Simulation summary

a-Si:H with 10 at.% H (H12Si108 model), reaction Si-Si + H2S → Si-SH + H-Si of one molecule with one Si-Si bond, averaged over 3 representative bonds by rev-vdW-DF2 on r²SCAN+rVV10 geometries (remark: the same calculation in r2SCAN+rVV10 missed its lab check on reaction energies; a learned potential made the glass; some cells of the glass have a lower form; many such bonds gave no path; at some sites the attacked bond doesn't fully break) → reaction energy (from the free gas and the empty glass, negative if favourable) 0.76 eV
Si3H8* splitting into SiH3SiH2* and SiH3* on the (112) facet of tetragonal WSi2, Si-terminated, with 4.8 CH3 per nm² preadsorbed, slab area 1.24 × 10⁻¹⁴ cm² per cell by r²SCAN+rVV10//rev-vdW-DF2 (remark: not checked against measurements; the layer rearranges into a higher form than its reference, and a lower one may exist) → reaction energy (each species adsorbed separately) 0.38 eV
elementary step CH3C(C)CH2* → CH2C(C)CH2* + H* on D0₂₃-type ZrAl3(110) with Al termination by rev-vdW-DF2 (remark: not checked against measurements) → reaction energy (each species adsorbed separately) -0.01 eV
reaction Hf(NH2)Cp2* → HfCp2(NH)* + H* on Hf/N-terminated HfN(100) by optB88-vdW//rev-vdW-DF2 (remark: this method puts whole depositions too far uphill; an adsorbate's ring lies on the surface, and has nearly left its metal) → reaction energy (each species adsorbed separately) -0.58 eV
β-Si3N4(0001) with 6.0 NH2 and 6.0 NH per nm², etch step (*N)SiF3 + H2S(g) → *NH + SiF3(SH)(g) (H2S breaking the last Si-N back bond; once the site has reacted with 2 HF; the site also has a dative bond), 1.50 nm² cell by HSE06-D3(BJ)//r²SCAN+rVV10 with a CCSD(T) cluster correction (remark: not checked against measurements; other bonds change too; the reference surface relaxed to a lower form) → reaction energy (from the separated reactants to the separated products) 0.38 eV, reaction energy (from the separated reactants to the adsorbed products, before desorption) -0.40 eV, desorption energy of the gaseous product 0.78 eV
cyclo[CH(CH3)CH2N(CH3)2SiHO]* → cyclo[CH(CH3)CH2N(CH3)2SiO]* + H* on Ni(111) by optB88-vdW//rev-vdW-DF2 (remark: not checked against measurements) → reaction energy (each species adsorbed separately) -0.34 eV
CH* → C* + H* on Ir(100) by rev-vdW-DF2 (remark: not checked against measurements) → reaction energy (each species adsorbed separately) 0.09 eV
bare In0.5Ga0.5As(110), etch step *InCl + HCl(g) → *InCl-Cl + H (on 1 As) (HCl splitting its H-Cl bond; once the site has reacted with 1 HCl), 1.46 nm² cell by HSE06-D3(BJ)//r²SCAN+rVV10 (remark: not checked against measurements; other bonds change too; the alloy is an ordered stand-in; the product isn't quite the equation's) → reaction energy (from the separated reactants to the product) -1.08 eV
Rh(100) surface reaction step Al(CH3)3(s) + RhCl(CO)2(s) → Al(CH3)3Cl(s) + Rh(CO)2(s), with (s) denoting an adsorbed surface species by rev-vdW-DF2 (remark: this method puts whole depositions too far uphill) → reaction energy (each species adsorbed separately) 0.95 eV
Ge(100)-(2×1), with one H on each dimer atom, etch step (*Ge)2(*GeH)Ge• + Cl2(g) → (*Ge)2(*GeH)GeCl + Cl(g) (the dangling bond taking Cl from Cl2), 1.28 nm² cell by RPBE//r²SCAN+rVV10 (remark: not checked against measurements; other bonds change too; without the halogen atom's spin-orbit coupling) → reaction energy (from the separated reactants to the separated products) -0.83 eV, reaction energy (from the separated reactants to the adsorbed products, before desorption) -2.20 eV
MoO2* → MoO* + O* on the Si-terminated Mo5Si3(110) surface by rev-vdW-DF2 (remark: this method puts whole depositions too far uphill) → reaction energy (each species adsorbed separately) -0.22 eV
the reaction CHC* → CH* + C* on Si-terminated HfSi(210) (axes b < c < a) by optB88-vdW//rev-vdW-DF2 (remark: not checked against measurements; the surface itself rearranges) → reaction energy (each species adsorbed separately) 0.14 eV
reaction ScI3* + Si* → ScI2* + SiI* on Sc/Si-terminated ScSi(010) (axes c < a < b) by optB88-vdW//rev-vdW-DF2 (remark: this method puts whole depositions too far uphill) → reaction energy (each species adsorbed separately) 1.48 eV
*HCOOH → *HCOO + *H on CO*-precovered Ru(0001), 5.9 CO* nm⁻², slab area 1.02 × 10⁻¹⁴ cm² per cell by r²SCAN+rVV10//rev-vdW-DF2 (remark: not checked against measurements) → reaction energy (each species adsorbed separately) -1.02 eV
reaction MoCp(NO)* → Mo(NO)* + (Cp)* on Mo(111) by r²SCAN+rVV10//rev-vdW-DF2 (remark: this method puts whole depositions too far uphill) → reaction energy (each species adsorbed separately) 0.06 eV
(10-10)-oriented GaN with one Ga–NH2 bond per surface Ga and one N–H bond per surface N, etch step *Ga + *NH2 + HF(g) + HF(g) → *Ga-F + HF(g) + NH3(g) (HF turning NH2 into NH3, with a second HF as the proton's relay), simulation box with 0.99 nm² in-plane area by r²SCAN+rVV10 (remark: not checked against measurements) → reaction energy (from the separated reactants to the separated products) -0.93 eV, reaction energy (from the separated reactants to the adsorbed products, before desorption) -1.92 eV, desorption energy of both gaseous products 0.98 eV
(2×1) Si(100) with Cl on every dimer atom, one each, etch step Cl(g) → Cl (on its neighbour Si), with none of the surface's bonds parted (the first reaction of Cl• near the Si-Si back bond of (*O)(*Si)(*SiCl)SiCl; O inserted in one of its back bonds), periodic surface cell, 1.18 nm² in area by rev-vdW-DF2//r²SCAN+rVV10 (remark: not checked against measurements; a structure isn't fully relaxed; its electronic state is in doubt; without the halogen atom's spin-orbit coupling) → reaction energy (from the separated reactants to the product) -1.64 eV
Ti(CH3)Cl2* dissociation to Ti(CH3)Cl* and Cl* on C54-phase TiSi2(131) with mixed Si/Ti termination (indexed with a < b < c) by RPBE//rev-vdW-DF2 (remark: this method puts whole depositions too far uphill) → reaction energy (each species adsorbed separately) -0.11 eV
reaction Al(C2H5)2* + RuCl2(CO)3* → Al(C2H5)2Cl* + RuCl(CO)3* on the Al/Ru-terminated RuAl(110) surface by r²SCAN+rVV10//rev-vdW-DF2 (remark: this method puts whole depositions too far uphill; the slab's lower magnetic state isn't used) → reaction energy (each species adsorbed separately) -1.02 eV
amorphous SiOCN (hydrogen content 11 at.%, cell composition Si40O40N18C10H14), reaction Si-O + H2S → Si-SH + H-O of one molecule with one Si-O bond, lowest value found among bonds of this type by PBE0-D3(BJ) on r²SCAN+rVV10 geometries (remark: the same calculation in r2SCAN+rVV10 missed its lab check on reaction energies; the glass is a bond-switching model) → reaction energy (from the free gas and the empty glass, negative if favourable) -0.45 eV
amorphous La2Si2O7, reaction La-O + H2S → La-SH + H-O of one molecule with one La-O bond, lowest found in a search over such bonds by PBE0-D3(BJ) on r²SCAN+rVV10 geometries (remark: the same calculation in r2SCAN+rVV10 missed its lab check on reaction energies; a learned potential made the glass; the search is unsure in glasses with a metal; the attacked bond doesn't fully break) → reaction energy (from the free gas and the empty glass, negative if favourable) -1.30 eV
amorphous SiO2 surface with an OH density of 4.1 nm⁻², reaction O-H* + O-AlBr2* → (O)2AlBr* + HBr (later ligand exchange; following O-H* + AlBr3 → O-AlBr2* + HBr; the grafted Al is bonded to one O and one OH of the surface), slab model with a 1.45 nm² lateral cell by rev-vdW-DF2//r²SCAN+rVV10 (remark: not checked against measurements; one patch of a glass that a learned potential made) → reaction energy (to the separated products, at the best site found) 1.32 eV
reaction SiH3CH3* → CH3* + SiH3* on Ni-terminated δ-Ni2Si(100) (axes b < a < c) precovered with 5.7 CO per nm², slab area 1.05 × 10⁻¹⁴ cm² per cell by RPBE//rev-vdW-DF2 (remark: not checked against measurements; the layer rearranges into a higher form than its reference, and a lower one may exist) → reaction energy (each species adsorbed separately) 0.63 eV
vitreous Si2N2O, reaction Si-N + H2S → Si-SH + H-N of one molecule with one Si-N bond, one representative scissile bond of 1.73 Å making angles of 108° and 111° at N, first shells: 1 O and 3 N around the attacked Si, 3 Si around the leaving N by r²SCAN+rVV10 (remark: this method missed its lab check on reaction energies; a learned potential made the glass; the attacked bond doesn't fully break) → reaction energy (from the free gas and the empty glass, negative if favourable) 3.46 eV